{"compound": "4H-silicon carbide", "system": "point defect Cd_Si, 4H polytype, charge 0, spin 1, on the hexagonal site of Si, about Cs symmetry, nucleus: Si with 4 C at 1.83 to 1.90 Å, 1.83 Å from the atom with the most spin, mean of 2 alike", "method": "PBEsol on HSE06 geometries", "net spin on the atom (in its Voronoi cell) [electrons]": 0.005}
{"compound": "ferroelectric orthorhombic hafnia", "system": "nearest-neighbor Sr_Hf–V_O pair, charge +1, spin 1/2, on the O site with 3 Hf at a mean 2.10 Å, about C1 symmetry, nucleus: Hf with 8 O at 2.05 to 2.81 Å, 2.81 Å from the atom with the most spin", "method": "hybrid DFT (HSE06)", "remark": "this charge is never the stable one; the electron may be partly the host's own", "net spin on the atom (in its Voronoi cell) [electrons]": -0.008, "net p spin on the atom (in its PAW sphere) [electrons]": -0.001, "net d spin on the atom (in its PAW sphere) [electrons]": -0.007}
{"compound": "baddeleyite (zirconium dioxide)", "system": "nearest-neighbor Ca_Zr–Ta_Zr pair, charge -2, spin 1/2, about C1 symmetry, nucleus: Zr with 7 O at 2.06 to 2.27 Å, 3.43 Å from the atom with the most spin", "method": "DD-PBE0 on HSE06 geometries", "net spin on the atom (in its Voronoi cell) [electrons]": 0.013}